{"compound": "Mo(110) (clean)", "system": "band of the bend of CH bonded to two C and N (mixed with the rock of CH3 bonded to C; C-C stretch of CH3 bonded to C; the lower in wavenumber of 2 such; 2 modes per cell) at the reacting site after the step SiH3(NiPr2) → SiH3* + NiPr2*, 1.1 nm² surface cell", "method": "rev-vdW-DF2", "remark": "such values missed their lab check in r2SCAN+rVV10; the product may have lower forms", "intensity-weighted mean harmonic frequency [1/cm]": 1177}
{"compound": "SiO2(101) (α-cristobalite, single SiOH: 4.9 nm⁻²)", "system": "C atom (in C6H17HfN2Se; bonded to 3 H and N; one of 2 alike) of the adsorbed product of the step O-Hf(NEtMe)3* + H2Se → O-Hf(NEtMe)2(SeH)* + HNEtMe (earlier: Hf(NEtMe)4 binds at O-H and loses NEtMe as HNEtMe), coverage 0.61 × 10¹⁴ cm⁻²", "method": "HSE06 ΔSCF on r²SCAN+rVV10 geometries", "remark": "not checked against measurements; the product may have lower forms", "C 1s core-level shift (CLS) vs. C bonded to 3 H and N in gas-phase TEMAH, averaged over 4 such atoms [eV]": -0.20}
{"compound": "WOCl4 adsorbed on Si-terminated tetragonal WSi2(112) precovered with 4.8 CH3 per nm²", "system": "1.24 nm² cell", "method": "optB88-vdW//rev-vdW-DF2", "remark": "the same calculation in rev-vdW-DF2 missed its lab check on clean surfaces; includes a transfer of charge that depends on the cell, and is probably overstated", "adsorption energy ΔE_ads (exothermic negative) [eV]": -0.98}
{"compound": "ZrN", "space_group": "Fm-3m", "system": "Bi migration by the vacancy mechanism, on N's site, paired with a vacancy of N, rich limits set by the pure elements or spontaneous vacancies, ignoring other compounds", "method": "optB86b-vdW on r²SCAN geometries", "remark": "the same calculation in r2SCAN missed its lab check; diffusion in real samples may be far faster", "diffusion activation energy at the equilibrium vacancy concentration under Zr-rich conditions [eV]": 2.87, "diffusion activation energy at the equilibrium vacancy concentration under N-rich conditions [eV]": 5.69}
{"compound": "atomic N adsorbed on diamond(111), with one H on each top C atom", "system": "coverage 1.14 per nm², reacted: NH (with H from the surface, on C)", "method": "RPBE-D3//r²SCAN+rVV10", "remark": "not checked against measurements; other products may be lower", "reactive adsorption energy relative to the gas-phase molecule (negative = exothermic) [eV]": -2.89}
{"compound": "wurtzite GaN", "space_group": "P63mc", "system": "Cd on Ga's site next to Sc on Ga's site, charge 0, spin 1/2, about Cs symmetry, nucleus: N with 2 Ga at 1.89 Å, 1 Sc at 2.04 Å and 1 Cd at 2.14 Å, 3.49 Å from the atom with the most spin", "method": "r²SCAN on HSE06 geometries", "remark": "in a test radical the isotropic part was over 25% off the all-electron value", "a_iso(¹⁴N) [MHz]": 2.44, "axial part b of the ¹⁴N hyperfine interaction (A∥ = a_iso + 2b) [MHz]": 3.04}
{"compound": "8-formula-unit perovskite CaTiO3 cell containing 2 In in place of Ti and 1 vacant O site", "system": "lowest-energy configuration found, zero stress, space group P1, pseudocubic axes a ≤ b ≤ c, single-domain response at 0 K and constant strain", "method": "GGA-PBEsol", "remark": "the same calculation in r2SCAN+rVV10 missed its lab check; the field probably drives it into or near another form; the cell is polar, so this may be a frozen ferroelectric's response; r2SCAN+rVV10 overestimates undoped CaTiO3's permittivity", "dielectric constant along a between fields of ±1 MV/cm": 86.0, "electric-field-induced polarisation at 1 MV/cm along the stiffer of the ±a directions [μC cm⁻²]": 4.68, "energy-storage density W at E = 1 MV/cm (E ∥ a, stiffer sense) [J/cm³]": 2.16, "induced polarization P_ind (1 MV/cm, E ∥ a, softer sense) [μC cm⁻²]": 10.37, "capacitive energy density at an a-axis electric field of 1 MV/cm with the softer polarity [J/cm³]": 5.62}
{"compound": "interstitial H near the interface of SiO2 on relaxed Si0.25Ge0.75(001)", "system": "0.4 Å deep in Si0.25Ge0.75 from interface 1, bonded to 2 Si in the +1 charge state and to 1 Si in the -1 state", "method": "HSE", "remark": "one site in one model", "net spin magnetic moment in charge state 0 [μB]": 1, "minimum bond length at the H atom (H–Si bond), charge state 0 [angstrom]": 1.492, "Q(H) from IAO analysis, charge state 0 [e]": -0.19, "maximum Hirshfeld spin moment on a single atom (Si), charge state 0 [μB]": 0.44}
{"compound": "O_i near the SiO2/4H-SiC(0001) and (000-1) interfaces (structure model 3)", "system": "0.7 Å into the amorphous SiO2 from interface 1, the Si face, (0001), of 4H-SiC against SiO2, bonded to 1 C + 1 Si at charge +2, bonded to 2 Si at charge -2", "method": "HSE", "remark": "one site in one model", "net spin magnetic moment in charge state 0 [μB]": 0.00, "minimum bond length at the O atom (O–C bond), charge state 0 [angstrom]": 1.413, "Q(O) from IAO analysis, charge state 0 [e]": -0.60}
{"compound": "Ta(NtBu)(NEt2)3 adsorbed on bare AlN(10-10)", "system": "non-dissociative adsorption, θ = 0.59 nm⁻²", "method": "RPBE-D3//r²SCAN+rVV10", "remark": "not checked against measurements; partly dissociated, with a bond stretched by over 18%", "adsorbate binding energy Eb (more negative = stronger binding) [eV]": -4.33}
{"compound": "O interstitial near the interfaces of a HfO2/SiO2/Si(001) gate stack", "system": "1.6 Å into the amorphous HfO2 from interface 2, the first interface of SiO2 with HfO2, bonded to 4 Hf at charge -2, Fermi level at the VBM of Si, against O2 molecules", "method": "HSE", "remark": "one site in one model; not checked against measurements", "E^f (q = -2) [eV]": -2.27}
{"compound": "beta-Ga2O3", "system": "vanadium incorporated on the Ga sublattice, charge +1, spin 1/2, on the Ga site with 6 O at a mean 2.00 Å, about Cs symmetry, nucleus: Ga with 4 O at 1.82 to 1.89 Å, 3.34 Å from the atom with the most spin, mean of 2 alike", "method": "DD-PBE0 on HSE06 geometries", "remark": "the sign means little, as η is near 1", "⁶⁹Ga quadrupole coupling constant [MHz]": 24.4}